Calculated properties

| Formula | Symmetry | System | Method | Median mean free path of heat-carrying phonons [nm] | Median group velocity of heat-carrying phonons [km s⁻¹] | Median lifetime of heat-carrying phonons [ps] |
|---|---|---|---|---|---|---|
| half-Heusler YPdBi | F-43m | at 600 K | r²SCAN | 23 | 2.0 | 8.3 |
| Sr2CaS3 | P-3m1 | at 300 K | r2SCAN+rVV10 | 37 | 2.7 | 13 |
| triclinic BiCuS | P1 | 300 K | r²SCAN | 4.2 | 1.4 | 3.2 |
| half-Heusler ScPdBi | - | 300 K | r²SCAN | 77 | 2.0 | 34 |
| orthorhombic Cs2MnSnTe4 | Fddd | 300 K | r2SCAN+rVV10 | 5.9 | 1.0 | 5.8 |
| tetragonal PrSF | P4/nmm | 600 K | r²SCAN | 12 | 2.8 | 3.8 |
| orthorhombic zinc tantalate | Imm2 | 300 K | r²SCAN | 13 | 3.0 | 3.9 |
| trigonal GdCrTeO6 | P-31c | 600 K | r2SCAN+U | 17 | 2.7 | 6.4 |
| hexagonal Pt3In2 | P63/mmc | 300 K | r²SCAN | 23 | 1.8 | 11 |
| orthorhombic Y2ZrO5 | Pnma | 600 K | r²SCAN | 15 | 3.7 | 3.6 |
| trigonal V5S6 | P-31c | 600 K | r²SCAN | 24 | 3.6 | 6.0 |
| RbGd2CuS4 | Cmcm | at 600 K | r²SCAN | 18 | 2.1 | 7.2 |
| gamma''-NbNi3 | - | 600 K | r²SCAN | 8.9 | 2.7 | 3.6 |
| trigonal CoPtIrO6 | P-31c | 600 K | r2SCAN+U | 14 | 2.4 | 5.3 |
| triclinic As2Te3O11 | P-1 | 300 K | r2SCAN+rVV10 | 28 | 2.2 | 13 |
| rhombohedral Mg5Ni3O8 | R-3m | 600 K | r2SCAN+U | 26 | 4.8 | 5.8 |
| orthorhombic Ba2PtH6 | Cmce | 300 K | r²SCAN | 15 | 1.5 | 11 |
| Gd2Si2O7 | P21/c | at 300 K | r²SCAN | 24 | 2.6 | 8.3 |
| orthorhombic cadmium diphosphide | Pna21 | 300 K | r²SCAN | 340 | 2.4 | 130 |
| rhombohedral Ba2CaC6O6N6 | R-3 | 300 K | r²SCAN | 23 | 2.5 | 6.7 |
| monoclinic MnTa2S6 | C2/m | 600 K | r2SCAN+rVV10 | 48 | 2.8 | 15 |
| orthorhombic Ca4SbNTe | Cmcm | 300 K | r2SCAN+rVV10 | 44 | 2.5 | 14 |
| hexagonal Cu6GeNbS8 | P63mc | 600 K | r²SCAN | 47 | 2.2 | 23 |
| monoclinic Ca4SiN4 | P21/c | 300 K | r²SCAN | 33 | 4.1 | 6.6 |